Computed values

| formula | space group | case | functional | result |
|---|---|---|---|---|
| ordered Hg0.5Cd0.5Te | P6_3mc | using the HgZnTe2 cell parameters | DFT-PBE | mean NN distance 2.777 Å; Cd-site bond length averaged over the 4 nearest neighbours 2.774 Å |
| NbLaBa2O6 | C2/m | uniaxially strained by +3% along [001], zero transverse strain | DFT-PBE | mean NN distance 2.222 Å; shortest bond length from Ba to its first coordination sphere 2.800 Å; longest Ba–X distance (X = first-shell neighbor) 2.923 Å |
| Sb2S3 | - | nanosheet, ε_biax = +2% in plane | DFT-PBE | mean NN distance 2.499 Å; separation of the outermost nuclei along the surface normal 6.572 Å; shortest bond length from Sb to its first coordination sphere 2.467 Å; longest Sb–X distance (X = first-shell neighbor) 2.866 Å |
| ZrSSe | - | sheet | DFT-PBEsol | mean NN distance 2.590 Å; separation of the outermost nuclei along the surface normal 3.027 Å; lattice constant a 3.685 Å; Zr-site bond length averaged over the 6 nearest neighbours 2.613 Å |
| TaSnTe4 | - | sheet | DFT-PBE | mean NN distance 2.838 Å; separation of the outermost nuclei along the surface normal 3.490 Å; lattice constant a 3.804 Å; lattice parameter b 7.445 Å; Te-site bond length averaged over the 3 nearest neighbours 2.918 Å |
| ilmenite-type MnSnO3 | R-3 | +3% biaxial strain in the (0001) plane, other dimensions held | DFT-PBE | mean NN distance 2.127 Å; shortest bond length from Sn to its first coordination sphere 2.118 Å; longest Sn–X distance (X = first-shell neighbor) 2.181 Å |
| AgTi2 | I4/mmm | using the Zr2Ag cell parameters | DFT-PBEsol | mean NN distance 2.968 Å; Ti-site bond length averaged over the 12 nearest neighbours 3.067 Å |
| OsSi | Pm-3m | +1.5% shear strain between [110] and [001] | DFT-PBEsol | mean NN distance 2.527 Å; shortest bond length from Si to its first coordination sphere 2.527 Å; longest Si–X distance (X = first-shell neighbor) 2.563 Å |
| La3FeAl2O9 | P-3m1 | +3.6% shear strain between [1-100] and [11-20] | DFT-PBE | mean NN distance 2.048 Å; shortest bond length from Fe to its first coordination sphere 1.980 Å; longest Fe–X distance (X = first-shell neighbor) 2.013 Å |
| NiY2SiO6 | P4/mmm | using the La2NiSiO6 cell parameters | DFT-PBE | mean NN distance 1.989 Å; Y-site bond length averaged over the 12 nearest neighbours 2.715 Å |
| TlAgTiMg | F-43m | using the MgHfAgTl cell parameters | DFT-PBE | mean NN distance 3.010 Å; Ti-site bond length averaged over the 8 nearest neighbours 3.010 Å |
| ordered Ba0.5Sr0.5Sb2O6 | P2/m | uniaxially strained by +2.25% along [100], zero transverse strain | DFT-PBEsol | mean NN distance 2.084 Å; shortest bond length from Sb to its first coordination sphere 2.004 Å; longest Sb–X distance (X = first-shell neighbor) 2.038 Å |
| C | R-3m | uniaxially strained by +1% along [11-20], zero transverse strain | rVV10 | mean NN distance 1.428 Å; shortest bond length from C to its first coordination sphere 1.428 Å; longest C–X distance (X = first-shell neighbor) 1.436 Å |
| InS | - | sheet, on the lattice of InSe | DFT-PBEsol | mean NN distance 2.539 Å; separation of the outermost nuclei along the surface normal 3.009 Å; S-site bond length averaged over the 3 nearest neighbours 2.547 Å |
| GeBi2Sb2Se7 | P3m1 | +4.5% shear strain between [1-100] and [0001] | rev-vdW-DF2 | mean NN distance 2.834 Å; shortest bond length from Sb to its first coordination sphere 2.798 Å; longest Sb–X distance (X = first-shell neighbor) 3.026 Å |
| MoHfGaAlO8 | Cm | +2.4% biaxial (010) strain at constant perpendicular cell length | DFT (r2SCAN) | mean NN distance 1.865 Å; shortest bond length from Mo to its first coordination sphere 1.763 Å; longest Mo–X distance (X = first-shell neighbor) 2.235 Å |
| Zn2CdMg3O6 | Cm | uniaxially strained by +3% along [010], zero transverse strain | DFT-PBEsol | mean NN distance 2.002 Å; shortest bond length from Zn to its first coordination sphere 1.975 Å; longest Zn–X distance (X = first-shell neighbor) 2.028 Å |
| LaPd2Ge2 | I4/mmm | -4.5% uniaxial strain along [001], other dimensions held | DFT (r2SCAN) | mean NN distance 2.621 Å; shortest bond length from La to its first coordination sphere 3.264 Å; longest La–X distance (X = first-shell neighbor) 3.327 Å |
| PtNi3SiGe3 | Pm | -3% biaxial strain in the (001) plane, other dimensions held | DFT-PBEsol | mean NN distance 2.305 Å; shortest bond length from Si to its first coordination sphere 2.199 Å; longest Si–X distance (X = first-shell neighbor) 2.395 Å |
| ordered K0.25Cs0.75Br0.25I0.25Cl0.5 | P4/mmm | +4.5% shear deformation between [001] and [100] | DFT-PBEsol | mean NN distance 3.481 Å; shortest bond length from Cl to its first coordination sphere 3.481 Å; longest Cl–X distance (X = first-shell neighbor) 3.584 Å |
| FeAlNi2 | P4/mmm | uniaxially strained by +3% along [001], zero transverse strain | DFT-PBE | mean NN distance 2.529 Å; shortest bond length from Fe to its first coordination sphere 2.560 Å; longest Fe–X distance (X = first-shell neighbor) 2.676 Å |
| PbSnNi3S2 | R-3m | +3% biaxial (0001) strain at constant perpendicular cell length | DFT-PBE | mean NN distance 2.382 Å; shortest bond length from Pb to its first coordination sphere 2.855 Å; longest Pb–X distance (X = first-shell neighbor) 2.855 Å |
| CoNiMo2 | P3m1 | using the Mo2RuCo cell parameters | DFT (r2SCAN) | mean NN distance 2.596 Å; Ni-site bond length averaged over the 12 nearest neighbours 2.662 Å |
| SnO | Pmn21 | +5.4% shear strain between [001] and [100] | PBE+D3(BJ) | mean NN distance 2.155 Å; shortest bond length from Sn to its first coordination sphere 2.155 Å; longest Sn–X distance (X = first-shell neighbor) 2.177 Å |
| ordered PtS0.25SeTe0.75 | Pm | +3.6% shear deformation between [010] and [001] | r2SCAN+D3(BJ) | mean NN distance 2.538 Å; shortest bond length from Pt to its first coordination sphere 2.459 Å; longest Pt–X distance (X = first-shell neighbor) 2.657 Å |
| WSiC2 | Cm | -2.4% biaxial (001) strain at constant perpendicular cell length | DFT (r2SCAN) | mean NN distance 1.879 Å; shortest bond length from Si to its first coordination sphere 1.812 Å; longest Si–X distance (X = first-shell neighbor) 1.913 Å |
| HfWS4 | P-6m2 | +1.6% biaxial (0001) strain at constant perpendicular cell length | rev-vdW-DF2 | mean NN distance 2.499 Å; shortest bond length from W to its first coordination sphere 2.469 Å; longest W–X distance (X = first-shell neighbor) 2.469 Å |
| ordered HfS0.5SeTe0.5 | - | nanosheet | PBE+D3(BJ) | mean NN distance 2.658 Å; separation of the outermost nuclei along the surface normal 9.490 Å; lattice constant a 3.718 Å; Hf-site bond length averaged over the 6 nearest neighbours 2.689 Å |
| ScLiO2 | P4_12_12 | using the LiAlO2 cell parameters | DFT-PBEsol | mean NN distance 1.814 Å; Sc-site bond length averaged over the 4 nearest neighbours 1.927 Å |
| NbScSr4O8 | C2/m | uniaxially strained by +1% along [010], zero transverse strain | DFT-PBE | mean NN distance 2.152 Å; shortest bond length from Sr to its first coordination sphere 2.403 Å; longest Sr–X distance (X = first-shell neighbor) 3.022 Å |
| LaZrBr2 | - | sheet, +3.6% biaxial strain in its plane | DFT-PBE | mean NN distance 2.950 Å; separation of the outermost nuclei along the surface normal 6.515 Å; shortest bond length from Br to its first coordination sphere 2.844 Å; longest Br–X distance (X = first-shell neighbor) 3.057 Å |
| TaAsO5 | Pnma | +1.2% shear deformation between [100] and [001] | DFT-PBE | mean NN distance 1.760 Å; shortest bond length from Ta to its first coordination sphere 1.913 Å; longest Ta–X distance (X = first-shell neighbor) 2.045 Å |